Relaxed structures from a DFT study of an O vacancy near the interface of orthorhombic Hf0.5Zr0.5O2(100) on amorphous Al2O3

They can include metastable forms and reference structures, such as a clean host or a free molecule. Learned potentials proposed many of the starting structures, and made any amorphous part.

A periodic cell (Al54Hf25O180Zr25, charge +1, net moment 1 μB), relaxed in r2SCAN:
284
Lattice="11.3069 0 0 0.0483 11.343 0 0 0 24.4208" pbc="T T T"
O 7.124 3.953 0.01
O 6.273 1.535 0.07
O 1.368 3.39 0.144
O 8.619 6.156 0.128
O 3.629 8.18 0.121
O 7.539 8.845 0.079
O 4.497 10.763 0.102
O 4.734 4.515 0.219
O 10.126 10.012 0.403
O 9.063 2.196 0.547
O 11.136 6.403 0.487
O 1.825 10.968 0.523
Zr 1.927 1.645 1.132
Zr 8.881 4.26 1.134
Zr 4.157 6.399 1.07
Zr 6.355 11.105 1.116
Zr 11.136 8.239 1.261
Hf 5.557 3.043 1.443
Hf 1.098 5.05 1.411
Hf 7.558 7.248 1.491
Hf 3.246 9.732 1.471
Hf 9.903 0.609 1.556
O 3.813 1.821 1.77
O 8.182 10.968 1.932
O 10.66 4.068 2.077
O 1.571 8.611 2.077
O 5.95 6.196 2.225
O 9.439 7.939 2.406
O 0.433 1.145 2.492
O 7.321 3.411 2.542
O 2.802 5.653 2.53
O 5.064 10.232 2.507
O 6.061 1.217 2.714
O 3.882 8.008 2.74
O 1.651 3.398 2.768
O 8.368 5.697 2.769
O 10.573 10.294 2.886
O 0.369 6.468 3.052
O 7.085 8.585 3.07
O 2.646 10.96 3.124
O 9.412 1.759 3.226
O 4.884 3.947 3.181
Zr 8.819 9.663 3.728
Zr 4.334 0.651 3.773
Zr 11.158 2.897 3.782
Zr 2.13 7.444 3.804
Zr 6.604 5.136 3.858
Hf 7.584 1.851 4.089
Hf 3.084 4.101 4.113
Hf 9.888 6.37 4.07
Hf 5.341 8.646 4.116
Hf 0.81 10.908 4.114
O 3.174 2.041 4.623
O 7.717 11.127 4.612
O 10.004 4.343 4.65
O 5.451 6.617 4.696
O 0.959 8.874 4.653
O 0.15 1.288 5.14
O 2.415 5.831 5.127
O 9.223 8.097 5.082
O 4.693 10.393 5.136
O 6.944 3.538 5.181
O 5.805 1.31 5.376
O 1.316 3.562 5.4
O 8.101 5.839 5.372
O 3.567 8.13 5.392
O 10.368 10.373 5.447
O 8.841 2.023 5.834
O 4.356 4.295 5.827
O 11.139 6.567 5.795
O 6.645 8.857 5.797
O 2.104 11.097 5.838
Zr 1.948 1.802 6.427
Zr 8.751 4.093 6.424
Zr 4.233 6.366 6.425
Zr 11.015 8.633 6.416
Zr 6.513 10.913 6.407
Hf 9.985 0.618 6.74
Hf 0.966 5.148 6.732
Hf 7.774 7.421 6.722
Hf 5.5 2.882 6.755
Hf 3.263 9.704 6.759
O 6.091 6.257 7.249
O 3.791 1.718 7.297
O 10.589 3.981 7.297
O 1.544 8.585 7.296
O 8.321 10.822 7.31
O 0.462 1.109 7.75
O 2.738 5.659 7.717
O 7.268 3.414 7.771
O 9.53 7.95 7.765
O 5.059 10.202 7.807
O 6.153 1.157 8.041
O 8.461 5.674 7.992
O 3.908 7.957 8.01
O 10.652 10.204 8.043
O 1.615 3.392 8.059
O 0.378 6.294 8.449
O 9.404 1.767 8.49
O 4.898 3.983 8.488
O 7.167 8.508 8.455
O 2.691 10.806 8.508
Zr 6.631 5.165 9.028
Zr 2.128 7.387 9.024
Zr 4.395 0.585 9.063
Zr 11.111 2.866 9.07
Zr 8.846 9.715 9.098
Hf 0.827 10.822 9.312
Hf 7.609 1.859 9.431
Hf 3.103 4.007 9.379
Hf 9.892 6.394 9.364
Hf 5.391 8.581 9.417
O 5.37 6.539 9.828
O 3.188 1.967 9.941
O 0.932 8.811 9.919
O 10.063 4.369 9.998
O 7.712 11.18 9.973
O 0.187 1.193 10.322
O 2.439 5.73 10.253
O 7.008 3.591 10.368
O 9.307 8.116 10.425
O 4.741 10.333 10.52
O 8.063 5.895 10.556
O 10.303 10.441 10.643
O 5.735 1.353 10.724
O 1.305 3.48 10.736
O 3.524 8.065 10.673
O 6.797 8.902 11.008
O 8.885 2.023 11.175
O 4.357 4.233 11.223
O 11.124 6.608 11.188
O 2.103 10.915 11.198
Zr 1.874 1.556 11.554
Zr 8.622 4.171 11.674
Zr 4.103 6.277 11.651
Zr 11.065 8.762 11.662
Zr 6.518 10.871 11.716
Hf 0.802 5.056 11.907
Hf 7.888 7.429 11.973
Hf 3.391 9.545 12.12
Hf 10.004 0.618 12.186
Hf 5.334 2.747 12.225
O 5.912 6.853 12.34
O 10.452 4.122 12.667
O 8.443 10.685 12.714
O 3.426 1.974 12.773
O 2.356 5.926 12.75
O 1.509 8.541 12.796
O 0.38 1.639 12.956
O 7.09 3.408 12.984
O 8.326 5.724 13.116
O 9.681 8.095 13.145
O 11.113 10.363 13.128
O 6.119 0.933 13.228
O 5.204 9.804 13.189
O 3.814 7.715 13.442
O 7.39 8.269 13.845
O 9.407 1.982 13.926
O 1.363 3.871 13.927
Al 5.628 7.815 13.891
O 2.865 10.46 13.902
Al 10.954 2.981 13.963
O 4.414 3.822 14.122
Al 2.106 7.171 14.057
Al 8.677 9.521 14.093
Al 2.897 2.911 14.195
Al 1.198 9.93 14.204
Al 7.896 2.74 14.383
O 0.312 6.375 14.47
Al 7.678 5.763 14.757
O 5.927 6.103 14.792
Al 10.185 7.367 14.755
Al 6.398 0.349 14.858
Al 4.211 9.962 15.006
Al 4.478 5.187 15.197
O 1.571 8.435 15.295
O 7.785 10.576 15.275
O 8.063 4.16 15.435
Al 0.96 4.966 15.409
O 2.759 5.827 15.37
O 10.029 9.066 15.422
O 6.965 1.84 15.527
O 5.266 8.539 15.486
O 2.376 2.111 15.57
O 10.789 3.884 15.596
O 0.771 10.992 15.646
O 8.927 6.607 15.751
O 5.06 11.331 15.813
Al 1.672 0.908 16.511
O 3.226 9.945 16.522
Al 11.017 9.977 16.6
Al 9.353 4.018 16.658
O 4.453 4.882 16.948
Al 6.118 8.154 16.984
Al 2.206 8.643 16.953
Al 8.216 10.316 16.969
Al 7.312 2 17.22
O 1.161 5.224 17.227
O 9.065 2.352 17.264
O 7.854 8.642 17.332
O 6.641 6.467 17.417
Al 2.921 5.656 17.461
O 9.819 10.922 17.463
Al 4.333 11.002 17.49
O 0.483 1.41 17.747
Al 8.546 6.895 17.675
O 7.312 0.305 17.778
O 3.075 7.378 17.775
O 0.713 9.173 17.822
O 2.787 0.631 17.87
Al 5.941 4.867 17.91
O 5.325 9.413 17.906
O 6.434 3.211 17.993
O 8.933 5.082 18.005
Al 10.123 1.239 18.153
O 10.323 7.135 18.266
Al 0.215 5.837 18.606
O 5.052 0.273 19.01
Al 1.637 1.078 19.182
O 3.09 5.336 19.293
Al 0.037 8.332 19.304
Al 6.881 0.079 19.481
O 1.198 6.988 19.508
Al 4.953 9.211 19.579
O 5.85 4.967 19.675
O 7.948 6.847 19.713
O 10.146 2.055 19.765
O 1.643 2.828 19.757
O 10.825 4.694 19.753
Al 3.036 7.229 19.752
O 3.184 9.199 19.828
Al 9.018 5.113 19.94
O 4.95 7.477 19.868
O 0.513 11.188 20.005
O 8.694 0.118 20.135
O 9.824 8.905 20.124
Al 3.025 3.869 20.232
O 4.427 2.831 20.288
O 8.112 3.669 20.332
Al 6.283 6.485 20.34
O 6.39 9.956 20.322
Al 4.434 1.082 20.434
O 6.761 1.613 20.378
Al 0.037 3.159 20.401
Al 6.25 3.375 20.401
O 2.755 0.542 20.522
Al 8.557 1.929 20.658
Al 10.223 10.587 20.676
Al 2.04 10.24 20.754
O 0.814 8.933 20.982
Al 8.893 7.7 21.097
O 9.307 5.992 21.529
O 3.019 7.161 21.82
O 2.511 4.258 21.937
O 5 0.292 21.962
Al 6.289 10.273 22.049
O 0.172 2.721 22.114
O 6.443 6.312 22.082
O 7.795 8.795 22.074
O 6.176 3.567 22.239
O 8.678 2.004 22.443
O 0.48 6.284 22.427
Al 0.336 8.043 22.401
O 2.78 10.09 22.425
O 10.269 10.524 22.443
O 5.288 8.884 22.538
Al 2.146 5.857 22.651
Al 3.58 8.541 22.811
Al 1.759 2.944 22.894
O 9.914 7.922 22.874
Al 3.645 0.127 23.117
Al 6.606 7.829 23.117
Al 7.2 2.529 23.316
Al 10.06 5.968 23.253
O 2.727 1.586 23.389
Al 10.159 2.438 23.438
Al 6.072 5.022 23.393
Al 9.027 9.431 23.413
O 9.998 4.209 23.738
O 0.841 8.882 23.833
Al 0.29 10.634 23.844
O 11.149 1.05 24.216
O 2.439 5.822 24.38
O 5.963 6.746 24.351

A periodic cell (Al54Hf25O180Zr25, charge +2), relaxed in r2SCAN:
284
Lattice="11.3069 0 0 0.0483 11.343 0 0 0 24.4208" pbc="T T T"
O 7.124 3.949 0.025
O 6.317 1.486 0.053
O 1.383 3.362 0.131
O 8.606 6.173 0.104
O 3.623 8.168 0.131
O 7.555 8.901 0.059
O 4.555 10.727 0.112
O 4.749 4.529 0.218
O 10.149 9.99 0.424
O 11.119 6.381 0.475
O 1.85 10.95 0.514
O 9.08 2.199 0.556
Zr 1.942 1.631 1.136
Zr 8.889 4.263 1.137
Zr 4.156 6.395 1.086
Zr 11.149 8.197 1.288
Zr 6.325 11.148 1.253
Hf 5.557 3.054 1.447
Hf 1.104 5.033 1.403
Hf 7.565 7.257 1.51
Hf 3.253 9.727 1.487
Hf 9.919 0.616 1.575
O 3.835 1.808 1.748
O 8.187 10.984 1.923
O 10.667 4.063 2.07
O 1.581 8.62 2.082
O 5.959 6.207 2.232
O 9.434 7.949 2.413
O 0.446 1.148 2.499
O 7.325 3.411 2.545
O 2.794 5.66 2.532
O 5.035 10.248 2.564
O 3.889 8.009 2.746
O 6.049 1.236 2.753
O 1.661 3.398 2.76
O 8.371 5.706 2.758
O 10.562 10.312 2.906
O 0.361 6.494 3.025
O 7.073 8.617 3.049
O 2.637 10.973 3.124
O 9.42 1.769 3.233
O 4.879 3.96 3.161
Zr 4.311 0.652 3.827
Zr 11.168 2.901 3.791
Zr 2.132 7.453 3.814
Zr 8.822 9.668 3.753
Zr 6.607 5.139 3.865
Hf 7.6 1.863 4.116
Hf 3.082 4.114 4.119
Hf 9.892 6.372 4.081
Hf 5.341 8.645 4.142
Hf 0.809 10.914 4.129
O 3.165 2.058 4.626
O 10.004 4.347 4.644
O 7.715 11.138 4.612
O 5.456 6.62 4.7
O 0.958 8.881 4.655
O 0.146 1.296 5.149
O 2.413 5.84 5.127
O 9.223 8.099 5.085
O 6.941 3.546 5.186
O 4.689 10.395 5.162
O 5.804 1.315 5.391
O 1.314 3.572 5.398
O 8.104 5.844 5.368
O 3.569 8.134 5.395
O 10.366 10.375 5.458
O 8.84 2.03 5.841
O 4.359 4.301 5.819
O 11.143 6.572 5.787
O 6.656 8.864 5.792
O 2.113 11.111 5.837
Zr 1.94 1.813 6.442
Zr 8.75 4.102 6.435
Zr 4.231 6.369 6.436
Zr 11.013 8.638 6.428
Zr 6.511 10.921 6.426
Hf 0.964 5.154 6.74
Hf 7.774 7.424 6.731
Hf 9.984 0.622 6.754
Hf 5.496 2.89 6.767
Hf 3.261 9.71 6.774
O 6.091 6.26 7.248
O 3.786 1.727 7.298
O 10.588 3.986 7.296
O 1.543 8.591 7.297
O 8.321 10.829 7.313
O 2.736 5.662 7.718
O 0.461 1.112 7.758
O 7.267 3.42 7.775
O 9.529 7.954 7.768
O 5.06 10.205 7.815
O 6.148 1.164 8.046
O 8.459 5.68 7.992
O 3.905 7.962 8.009
O 10.649 10.21 8.049
O 1.61 3.399 8.061
O 0.374 6.301 8.445
O 9.401 1.774 8.494
O 4.893 3.991 8.488
O 7.165 8.513 8.451
O 2.687 10.812 8.509
Zr 6.628 5.17 9.035
Zr 2.125 7.392 9.028
Zr 4.391 0.592 9.072
Zr 11.107 2.872 9.08
Zr 8.842 9.721 9.107
Hf 0.824 10.829 9.322
Hf 7.606 1.866 9.438
Hf 3.099 4.01 9.386
Hf 9.891 6.399 9.37
Hf 5.39 8.586 9.42
O 5.364 6.542 9.825
O 3.179 1.971 9.943
O 0.928 8.815 9.919
O 10.059 4.375 9.998
O 7.708 11.187 9.972
O 0.178 1.2 10.329
O 2.431 5.735 10.255
O 7 3.597 10.372
O 9.304 8.121 10.427
O 4.735 10.338 10.517
O 8.061 5.9 10.556
O 10.3 10.446 10.645
O 5.729 1.359 10.724
O 1.301 3.485 10.74
O 3.52 8.068 10.666
O 6.796 8.908 11.004
O 8.879 2.031 11.178
O 4.351 4.237 11.219
O 11.12 6.613 11.188
O 2.093 10.922 11.194
Zr 1.868 1.562 11.562
Zr 4.096 6.282 11.649
Zr 8.617 4.178 11.678
Zr 11.061 8.767 11.664
Zr 6.513 10.879 11.716
Hf 0.797 5.062 11.911
Hf 7.887 7.435 11.972
Hf 3.382 9.551 12.11
Hf 9.999 0.625 12.187
Hf 5.331 2.757 12.226
O 5.91 6.855 12.33
O 10.449 4.127 12.668
O 8.438 10.689 12.706
O 3.424 1.982 12.774
O 2.353 5.925 12.755
O 1.503 8.546 12.793
O 0.373 1.642 12.963
O 7.084 3.424 12.986
O 8.328 5.734 13.118
O 11.102 10.368 13.134
O 6.126 0.945 13.225
O 9.68 8.101 13.151
O 5.195 9.814 13.175
O 3.807 7.72 13.427
O 7.386 8.275 13.843
O 9.397 1.994 13.93
O 1.359 3.87 13.935
Al 5.621 7.821 13.869
O 2.856 10.472 13.887
Al 10.947 2.988 13.965
O 4.414 3.83 14.119
Al 2.1 7.177 14.053
Al 8.678 9.528 14.084
Al 2.899 2.917 14.198
Al 1.193 9.94 14.201
Al 7.888 2.754 14.385
O 0.311 6.38 14.468
Al 7.673 5.778 14.755
O 5.924 6.118 14.79
Al 10.186 7.373 14.76
Al 6.403 0.364 14.854
Al 4.206 9.972 14.982
Al 4.481 5.193 15.196
O 1.559 8.441 15.292
O 7.792 10.592 15.263
O 8.041 4.175 15.442
Al 0.956 4.971 15.408
O 2.759 5.83 15.378
O 10.02 9.073 15.434
O 6.955 1.856 15.533
O 5.255 8.547 15.453
O 2.393 2.112 15.577
O 10.777 3.903 15.595
O 0.768 11.002 15.647
O 8.932 6.604 15.761
O 5.057 11.339 15.792
Al 1.686 0.907 16.511
O 3.209 9.959 16.497
Al 9.341 4.055 16.65
Al 11.025 9.979 16.601
O 4.462 4.886 16.95
Al 6.132 8.157 16.927
Al 2.207 8.645 16.945
Al 8.241 10.324 16.946
Al 7.317 2.022 17.219
O 1.154 5.22 17.229
O 9.07 2.383 17.253
O 7.854 8.656 17.313
Al 2.918 5.649 17.448
O 6.64 6.48 17.412
O 9.835 10.937 17.47
Al 4.334 11.012 17.455
Al 8.535 6.913 17.687
O 7.349 0.32 17.765
O 0.509 1.417 17.758
O 3.052 7.37 17.782
O 0.712 9.167 17.826
O 5.291 9.399 17.827
O 2.801 0.628 17.872
Al 5.948 4.877 17.913
O 6.436 3.213 18.028
O 8.899 5.091 18.023
Al 10.143 1.269 18.105
O 10.316 7.121 18.286
Al 0.211 5.816 18.614
O 5.074 0.273 18.972
Al 1.673 1.061 19.195
O 3.079 5.311 19.288
Al 0.037 8.323 19.303
Al 6.883 0.058 19.439
O 1.178 6.965 19.532
Al 4.891 9.138 19.463
O 10.82 4.64 19.736
O 5.876 4.977 19.687
O 7.916 6.92 19.712
O 10.127 1.986 19.764
O 1.649 2.794 19.783
Al 3.005 7.189 19.757
O 3.157 9.175 19.808
Al 9.023 5.08 19.93
O 4.91 7.439 19.866
O 0.548 11.196 20.045
O 9.831 8.923 20.121
O 6.375 9.849 20.148
O 8.634 0.066 20.22
Al 3.025 3.849 20.237
O 4.44 2.824 20.309
O 8.125 3.632 20.339
Al 6.282 6.502 20.347
Al 4.504 1.071 20.421
O 6.73 1.589 20.375
Al 0.026 3.104 20.395
Al 6.261 3.373 20.386
O 2.825 0.515 20.53
Al 8.537 1.886 20.67
Al 10.234 10.598 20.689
Al 2.056 10.231 20.764
O 0.815 8.93 20.99
Al 8.884 7.727 21.075
O 9.3 5.998 21.486
O 2.994 7.131 21.824
Al 6.222 10.076 21.828
O 2.503 4.234 21.94
O 5.116 0.184 21.955
O 0.169 2.681 22.116
O 6.522 6.366 22.093
O 7.766 9.015 22.093
O 6.202 3.593 22.238
O 0.456 6.264 22.426
Al 0.324 8.022 22.386
O 2.814 10.07 22.429
O 8.664 1.956 22.459
O 5.271 8.813 22.529
O 10.274 10.53 22.466
Al 2.123 5.825 22.656
O 9.864 7.92 22.804
Al 3.551 8.498 22.823
Al 1.774 2.896 22.881
Al 3.709 0.09 23.12
Al 10.039 5.943 23.226
Al 6.63 7.853 23.166
Al 7.208 2.544 23.324
O 2.782 1.556 23.368
Al 10.161 2.417 23.444
Al 6.102 5.045 23.402
Al 9.098 9.42 23.441
O 9.972 4.195 23.713
O 0.821 8.849 23.827
Al 0.313 10.618 23.865
O 11.162 1.034 24.233
O 2.435 5.812 24.382
O 5.972 6.762 24.366

A periodic cell (Al54Hf25O180Zr25), relaxed in r2SCAN:
284
Lattice="11.3069 0 0 0.0483 11.343 0 0 0 24.4208" pbc="T T T"
O 7.124 3.954 0.015
O 6.271 1.546 0.085
O 8.618 6.158 0.141
O 3.629 8.189 0.104
O 7.475 8.822 0.121
O 4.463 10.785 0.093
O 1.377 3.417 0.164
O 4.719 4.494 0.222
O 10.091 10.07 0.369
O 9.039 2.204 0.518
O 11.137 6.449 0.506
O 1.807 10.989 0.525
Zr 6.414 11.02 0.95
Zr 1.915 1.656 1.134
Zr 8.872 4.27 1.134
Zr 4.151 6.394 1.053
Zr 11.107 8.317 1.224
Hf 5.56 3.014 1.446
Hf 1.082 5.074 1.416
Hf 9.882 0.622 1.537
Hf 7.544 7.245 1.485
Hf 3.242 9.734 1.457
O 3.797 1.825 1.783
O 8.176 10.968 1.946
O 10.652 4.062 2.076
O 1.553 8.595 2.062
O 5.939 6.195 2.225
O 9.441 7.935 2.398
O 0.418 1.144 2.489
O 7.321 3.412 2.543
O 2.802 5.643 2.522
O 5.083 10.204 2.465
O 6.061 1.22 2.714
O 3.867 7.998 2.731
O 1.638 3.397 2.777
O 8.367 5.691 2.777
O 10.586 10.273 2.853
O 0.377 6.417 3.092
O 7.098 8.562 3.093
O 2.646 10.945 3.117
O 9.402 1.756 3.22
O 4.886 3.943 3.191
Zr 4.356 0.638 3.729
Zr 8.818 9.663 3.707
Zr 11.151 2.893 3.778
Zr 2.12 7.431 3.791
Zr 6.598 5.13 3.851
Hf 7.564 1.84 4.069
Hf 3.084 4.086 4.105
Hf 9.885 6.367 4.066
Hf 5.333 8.648 4.088
Hf 0.81 10.901 4.097
O 3.183 2.024 4.619
O 0.952 8.865 4.645
O 7.72 11.115 4.617
O 10.003 4.34 4.656
O 5.446 6.611 4.693
O 0.153 1.279 5.132
O 2.418 5.821 5.125
O 9.223 8.095 5.08
O 4.695 10.385 5.119
O 6.942 3.53 5.179
O 5.808 1.299 5.378
O 1.316 3.551 5.404
O 8.097 5.833 5.376
O 3.561 8.124 5.384
O 10.367 10.371 5.429
O 8.844 2.018 5.832
O 4.354 4.285 5.834
O 11.134 6.563 5.807
O 6.631 8.845 5.801
O 2.097 11.082 5.835
Zr 1.957 1.788 6.41
Zr 8.751 4.083 6.415
Zr 4.234 6.361 6.412
Zr 11.014 8.63 6.403
Zr 6.515 10.9 6.394
Hf 9.986 0.613 6.726
Hf 5.503 2.871 6.747
Hf 0.969 5.141 6.725
Hf 7.771 7.417 6.713
Hf 3.266 9.694 6.745
O 3.793 1.709 7.299
O 10.59 3.975 7.299
O 6.09 6.25 7.25
O 1.545 8.575 7.292
O 8.325 10.813 7.308
O 0.463 1.103 7.742
O 2.739 5.653 7.714
O 7.268 3.405 7.77
O 9.53 7.945 7.762
O 5.057 10.195 7.802
O 6.156 1.147 8.043
O 8.461 5.666 7.993
O 3.91 7.949 8.007
O 10.658 10.196 8.033
O 1.62 3.383 8.058
O 9.407 1.757 8.491
O 4.902 3.973 8.492
O 0.382 6.282 8.454
O 7.169 8.502 8.456
O 2.693 10.799 8.505
Zr 6.633 5.156 9.023
Zr 2.131 7.378 9.017
Zr 4.399 0.576 9.057
Zr 11.116 2.858 9.062
Zr 8.851 9.707 9.088
Hf 0.83 10.814 9.302
Hf 7.612 1.85 9.426
Hf 3.105 4 9.372
Hf 9.892 6.386 9.358
Hf 5.392 8.574 9.412
O 5.375 6.532 9.831
O 3.196 1.961 9.942
O 0.936 8.803 9.915
O 10.068 4.36 10
O 7.715 11.169 9.973
O 0.195 1.182 10.318
O 2.448 5.722 10.25
O 7.015 3.581 10.367
O 9.309 8.107 10.42
O 4.747 10.325 10.52
O 8.066 5.885 10.556
O 10.307 10.432 10.635
O 5.739 1.345 10.726
O 1.31 3.472 10.733
O 3.528 8.058 10.674
O 6.795 8.89 11.011
O 8.89 2.014 11.176
O 4.363 4.223 11.231
O 11.128 6.599 11.189
O 2.112 10.905 11.198
Zr 1.883 1.545 11.546
Zr 8.627 4.162 11.671
Zr 4.109 6.27 11.65
Zr 11.069 8.753 11.656
Zr 6.524 10.861 11.716
Hf 0.805 5.046 11.906
Hf 7.888 7.418 11.973
Hf 3.399 9.536 12.125
Hf 10.014 0.61 12.181
Hf 5.338 2.734 12.23
O 5.915 6.838 12.349
O 10.455 4.111 12.671
O 2.357 5.925 12.744
O 8.45 10.678 12.712
O 3.427 1.963 12.779
O 1.514 8.533 12.796
O 0.392 1.631 12.951
O 7.097 3.394 12.989
O 8.328 5.711 13.119
O 9.682 8.082 13.134
O 11.123 10.355 13.118
O 6.117 0.92 13.228
O 5.209 9.796 13.197
O 3.823 7.705 13.447
O 7.391 8.264 13.838
O 9.423 1.964 13.922
O 1.368 3.873 13.913
Al 5.635 7.801 13.906
O 2.872 10.449 13.908
Al 10.968 2.968 13.964
O 4.413 3.801 14.137
Al 2.113 7.163 14.059
Al 8.678 9.511 14.091
Al 2.892 2.899 14.198
Al 1.203 9.921 14.203
Al 7.917 2.726 14.382
O 0.314 6.366 14.473
Al 10.183 7.354 14.745
Al 7.69 5.734 14.767
O 5.937 6.08 14.798
Al 6.399 0.337 14.859
Al 4.215 9.955 15.02
Al 4.479 5.175 15.202
O 1.585 8.428 15.295
O 7.779 10.556 15.27
O 8.105 4.135 15.442
Al 0.967 4.956 15.411
O 2.763 5.822 15.362
O 10.04 9.053 15.4
O 6.985 1.823 15.518
O 5.271 8.528 15.506
O 2.326 2.118 15.57
O 10.811 3.854 15.606
O 0.77 10.984 15.638
O 8.922 6.61 15.742
O 5.059 11.331 15.819
Al 1.63 0.916 16.523
O 3.238 9.942 16.537
Al 11.009 9.972 16.589
Al 9.381 3.958 16.689
O 4.446 4.881 16.953
Al 6.105 8.149 17.023
Al 2.21 8.647 16.955
Al 8.197 10.3 16.97
Al 7.317 1.984 17.215
O 1.17 5.237 17.226
O 9.066 2.308 17.324
O 7.848 8.625 17.335
O 6.645 6.453 17.426
O 9.8 10.887 17.443
Al 2.927 5.67 17.472
Al 4.33 11.007 17.509
Al 8.556 6.883 17.664
O 7.271 0.285 17.757
O 0.431 1.379 17.766
O 3.104 7.392 17.767
O 0.719 9.185 17.813
O 2.774 0.649 17.862
O 6.436 3.212 17.949
Al 5.936 4.858 17.912
O 8.988 5.077 17.995
O 5.347 9.432 17.951
Al 10.075 1.16 18.281
O 10.329 7.163 18.251
Al 0.221 5.87 18.593
O 5.044 0.293 19.03
Al 1.616 1.108 19.172
O 3.109 5.367 19.298
Al 0.039 8.352 19.299
Al 6.885 0.11 19.478
O 1.219 7.022 19.48
O 1.667 2.87 19.736
O 5.842 4.958 19.673
O 7.977 6.811 19.716
Al 5.014 9.257 19.651
O 10.199 2.153 19.801
O 10.855 4.764 19.781
Al 3.065 7.266 19.753
O 3.222 9.227 19.846
O 8.815 0.21 19.943
O 4.993 7.506 19.865
Al 9.04 5.143 19.951
O 0.505 11.195 19.97
O 9.818 8.911 20.13
Al 3.05 3.9 20.233
O 4.439 2.844 20.293
O 8.109 3.719 20.324
Al 6.297 6.473 20.34
Al 4.396 1.097 20.442
O 6.823 1.635 20.367
Al 0.086 3.236 20.422
Al 6.261 3.381 20.433
O 6.435 10.042 20.407
O 2.72 0.572 20.514
Al 8.602 2 20.64
Al 2.042 10.258 20.742
Al 10.24 10.596 20.654
O 0.815 8.953 20.968
Al 8.911 7.687 21.122
O 9.322 5.996 21.563
O 3.033 7.195 21.803
O 2.526 4.303 21.934
O 4.958 0.36 21.967
O 0.21 2.783 22.128
O 6.379 6.27 22.078
O 7.773 8.661 22.066
Al 6.339 10.409 22.182
O 6.193 3.531 22.257
O 8.723 2.057 22.418
O 0.48 6.342 22.433
Al 0.307 8.101 22.406
O 2.762 10.121 22.418
O 10.282 10.569 22.406
O 5.286 8.936 22.521
Al 2.145 5.909 22.642
Al 3.59 8.581 22.796
Al 1.785 2.999 22.917
O 9.906 7.981 22.911
Al 3.62 0.159 23.114
Al 6.556 7.817 23.089
Al 7.242 2.503 23.34
Al 10.066 6.012 23.284
O 2.718 1.62 23.401
Al 10.183 2.478 23.43
Al 6.052 4.993 23.394
Al 8.894 9.539 23.376
O 10.027 4.241 23.763
O 0.839 8.937 23.826
Al 0.263 10.678 23.816
O 11.153 1.092 24.212
O 5.945 6.726 24.341
O 2.43 5.839 24.372
